Computed values

Q: What does PBEsol give for quartz-type germanium(IV) oxide (+3% biaxial strain in the (0001) plane, other dimensions held)?
A: The calculated E_g^dir is 3.364 eV.
When unstrained GeO2 (hexagonal, quartz type, P3121) is measured, the band gap is 6.6 eV.

Q: What does DD-RSH-CAM give for trigonal MgHgS2 (P3m1) (+2.25% uniaxial strain along [1-100], other dimensions held)?
A: The calculated E_g^dir is 1.946 eV.

Task: estimate the PET-MAD-S 1.6 (machine-learned potential) result for tetragonal WAu2Ag (P4/mmm).
Answer: atomic volume 17.0 A^3/atom

Q: What does PBEsol give for orthorhombic Cu2SiS3 (Imm2) (-0.75% biaxial strain in the (010) plane)?
A: The ΔE vs. the undeformed cell is 1.007 meV per atom and the avg. in-plane stress (+ = tension) is -1.266 GPa.